First-principles data

With r2SCAN+rVV10, we obtain for ZrNI [R-3m] a ΔH_f of -1.7 eV per atom.
With r2SCAN, we obtain for Na2CdCl4 [Pbam] a ΔH_f of -1.8 eV per atom.
Calculations on ordered Hf0.5Zr0.5Ge [Pmn21] with r2SCAN yield a ΔH_f of -0.8 eV per atom.
With r2SCAN, we obtain for CuAlTe2 [Cmmm] a ΔH_f of -0.4 eV per atom.
Calculations on Sr2PdAs2 [Immm] with r2SCAN yield a ΔH_f of -1.1 eV per atom.
With r2SCAN, we obtain for BaAc2ZnO5 [I4/mcm] a ΔH_f of -3.0 eV per atom.
Calculations on YPd2Al3 [P6/mmm] with r2SCAN yield a ΔH_f of -0.9 eV per atom.
Calculations on Nb3Rh2In2 [I4/mmm] with r2SCAN+rVV10 yield a ΔH_f of -0.2 eV per atom.
With r2SCAN, we obtain for Mn4Ni5Sb4 [P-4m2] a ΔH_f of -0.3 eV per atom.
Calculations on Ba2LaNbO6 [P21/c] with r2SCAN yield a ΔH_f of -3.3 eV per atom.
Calculations on BaAcGaO4 [I4mm] with r2SCAN yield a ΔH_f of -2.9 eV per atom.
With r2SCAN+rVV10, we obtain for KLaSiS4 [P21] a ΔH_f of -1.7 eV per atom.